Calculations on Hf3SnO8 (I-42m) with r2SCAN meta-GGA (remark: doubtful: the result may have an error that comes from the set-up or the analysis) yield a largest Hf–ligand distance in the first coordination shell of 2.272 angstrom. Calculations on HfO2 (hafnium oxide) (Pca2_1) (-1% biaxial strain in the (001) plane) with r2SCAN meta-GGA yield a largest Hf–ligand distance in the first coordination shell of 2.220 angstrom and a strain component in the direction normal to (001) of 0.627 %. Calculations on HfMoGe (Pnma) (+0.5% uniaxial strain along [010]) with r2SCAN meta-GGA yield a largest Hf–ligand distance in the first coordination shell of 3.135 angstrom and an average strain perpendicular to the loading direction of -0.172 %. Calculations on HfZrO4 (HZO) (Cmmm) (at 12 GPa) with r2SCAN meta-GGA yield a largest Hf–ligand distance in the first coordination shell of 2.062 angstrom and a relative volume variation of -4.777 %. With r2SCAN meta-GGA, we obtain for HfGe2 (Cmcm) (+0.75% biaxial strain in the (001) plane) a largest Hf–ligand distance in the first coordination shell of 3.154 angstrom and a strain component in the direction normal to (001) of -0.513 %. Calculations on Hf2ZrS2Se4 (C2/m) (-1% biaxial strain in the (001) plane) with r2SCAN+D3(BJ) yield a largest Hf–ligand distance in the first coordination shell of 2.667 angstrom and a strain component in the direction normal to (001) of 0.715 %.